We ran DFT (r2SCAN) on Ca2MnIr3Si4 in P-4m2 and found that its mean atoms-in-molecules (AIM) basin volume for Ca is 12.5 Å3, its mean atoms-in-molecules (AIM) basin volume for Mn is 12.8 Å3, its mean atoms-in-molecules (AIM) basin volume for Ir is 26.0 Å3 and its mean atoms-in-molecules (AIM) basin volume for Si is 13.0 Å3.
When FeThF6 in I4/mmm is calculated with r2SCAN+U shifted to the HSE06 gap, the static refractive index n(0) is 1.43, the electronic contribution to the dielectric constant is 2.05, the n(589 nm) is 1.44, the long-wavelength birefringence is 0.012, the birefringence at 589 nm is 0.013 and the Vd is 59.
We ran r2SCAN+rVV10 on 121Sb Mössbauer spectroscopy of SbAs2Se6 in C2/c and found that its Sb IS vs. InSb is -4.46 mm/s, its Mössbauer quadrupole coupling of antimony is 0.58 mm/s, its zz component of the Sb electric-field-gradient tensor in its principal axis system is -1.33 ×10²¹ V/m² and its asymmetry parameter η of the Sb EFG tensor is 0.47.
We ran DFT (r2SCAN) on Ba2LaAg6 in P6/mmm and found that its electronic density of states at the Fermi level N(EF) is 0.67 per eV per atom.